DFT results

## C3H4N4 in P-1
r2SCAN+rVV10 results
elastic constant (C11): 30.2 GPa
elastic constant (C12): 13.8 GPa
elastic constant (C13): 14.9 GPa
elastic constant (C22): 55.8 GPa
elastic constant (C23): 6.5 GPa
elastic constant (C33): 21.6 GPa

## LAO (LaAlO₃) in P1̄
r2SCAN meta-GGA results
elastic constant (C44): 37.7 GPa
elastic constant (C55): 36.6 GPa
elastic constant (C66): 49.4 GPa
elastic constant (C14): 1.0 GPa
elastic constant (C15): 15.3 GPa
elastic constant (C16): -17.3 GPa

## ScTi2Zn6 in P6/mmm
r2SCAN meta-GGA results
elastic constant (C11): 221 GPa
elastic constant (C12): 57.9 GPa
elastic constant (C13): 54.7 GPa
elastic constant (C33): 152 GPa
elastic constant (C44): 66.5 GPa

## Sr8Mn3RuO16 in I4/mmm
r2SCAN+U results
elastic constant (C11): 242 GPa
elastic constant (C12): 79.1 GPa
elastic constant (C13): 76.4 GPa
elastic constant (C33): 250 GPa
elastic constant (C44): 68.4 GPa
elastic constant (C66): 79.6 GPa

## IrSnSe₄ in C2/m
r2SCAN+rVV10 results
elastic constant (C46): -10.5 GPa

## Zn₂Ru₂Y₂C in C2/m
r2SCAN meta-GGA results
elastic constant (C46): 2.5 GPa

## CaHPO₃·H₂O in P2₁/c
r2SCAN+rVV10 results
elastic constant (C44): 14.3 GPa
elastic constant (C55): 29.2 GPa
elastic constant (C66): 4.5 GPa
elastic constant (C15): 0.2 GPa
elastic constant (C25): -8.0 GPa
elastic constant (C35): 0.2 GPa

## K2Cu3(SeO3)4 in P-1
r2SCAN meta-GGA results
elastic constant (C24): 0.0 GPa
elastic constant (C25): -2.1 GPa
elastic constant (C26): 1.3 GPa
elastic constant (C34): -5.9 GPa
elastic constant (C35): 0.2 GPa
elastic constant (C36): 1.6 GPa

## In2Cr3F8 in P-1
r2SCAN+U+rVV10 results
elastic constant (C45): 1.1 GPa
elastic constant (C46): -0.3 GPa
elastic constant (C56): 1.4 GPa

## In₂RhNiLa in P4/nmm
r2SCAN meta-GGA results
elastic constant (C11): 141 GPa
elastic constant (C12): 67.6 GPa
elastic constant (C13): 80.9 GPa
elastic constant (C33): 129 GPa
elastic constant (C44): 12.0 GPa
elastic constant (C66): 29.3 GPa

## C7H2Ag2O6 in C2/c
r2SCAN+rVV10 results
elastic constant (C46): -21.9 GPa

## Al₃Rh₂Ca₂ in C2/m
r2SCAN meta-GGA results
elastic constant (C11): 92.0 GPa
elastic constant (C12): 42.6 GPa
elastic constant (C13): 42.3 GPa
elastic constant (C22): 137 GPa
elastic constant (C23): 88.8 GPa
elastic constant (C33): 141 GPa

## In₃PtSr₃ in C2/m
r2SCAN meta-GGA results
elastic constant (C11): 54.7 GPa
elastic constant (C12): 29.5 GPa
elastic constant (C13): 23.7 GPa
elastic constant (C22): 46.7 GPa
elastic constant (C23): 31.6 GPa
elastic constant (C33): 71.2 GPa

## Na₂HfO₆H₆ in R3̄
r2SCAN+rVV10 results
elastic constant (C15): 1.2 GPa

## Ta₅MgC₆ in C2/m
r2SCAN meta-GGA results
elastic constant (C11): 591 GPa
elastic constant (C12): 145 GPa
elastic constant (C13): 164 GPa
elastic constant (C22): 595 GPa
elastic constant (C23): 168 GPa
elastic constant (C33): 564 GPa

## Ru₂MgSi in Fm3̄m
r2SCAN meta-GGA results
elastic constant (C11): 336 GPa
elastic constant (C12): 150 GPa
elastic constant (C44): 94.2 GPa

## ThNi2 in P6/mmm
r2SCAN meta-GGA results
remark: elastically unstable
elastic constant (C11): 151 GPa
elastic constant (C12): 159 GPa
elastic constant (C13): 93.6 GPa
elastic constant (C33): 144 GPa
elastic constant (C44): 13.6 GPa

## pavonite (Bi₃AgS₅)
r2SCAN meta-GGA results
elastic constant (C44): 6.9 GPa
elastic constant (C55): 22.1 GPa
elastic constant (C66): 23.6 GPa
elastic constant (C15): 7.0 GPa
elastic constant (C25): 4.7 GPa
elastic constant (C35): 14.9 GPa

## RbAu(IO3)4 in C2
r2SCAN meta-GGA results
elastic constant (C46): -1.4 GPa

## CaFeInO4 in Cmcm
r2SCAN+U results
elastic constant (C11): 154 GPa
elastic constant (C12): 41.9 GPa
elastic constant (C13): 48.7 GPa
elastic constant (C22): 219 GPa
elastic constant (C23): 109 GPa
elastic constant (C33): 227 GPa

## Sn₂O(C₄O₄)·H₂O in C2/m
r2SCAN+rVV10 results
elastic constant (C44): 19.2 GPa
elastic constant (C55): 6.8 GPa
elastic constant (C66): 9.7 GPa
elastic constant (C15): 3.1 GPa
elastic constant (C25): 0.1 GPa
elastic constant (C35): -3.1 GPa

## NiMgLaGe₂ in P4/nmm
r2SCAN meta-GGA results
elastic constant (C11): 157 GPa
elastic constant (C12): 43.9 GPa
elastic constant (C13): 56.7 GPa
elastic constant (C33): 145 GPa
elastic constant (C44): 66.4 GPa
elastic constant (C66): 46.8 GPa

## stranskiite (CuZn₂As₂O₈)
r2SCAN meta-GGA results
elastic constant (C45): -7.6 GPa
elastic constant (C46): 5.4 GPa
elastic constant (C56): -6.8 GPa

## TiMgYS₄ in Imma
r2SCAN meta-GGA results
elastic constant (C11): 103 GPa
elastic constant (C12): 42.3 GPa
elastic constant (C13): 56.2 GPa
elastic constant (C22): 121 GPa
elastic constant (C23): 62.7 GPa
elastic constant (C33): 102 GPa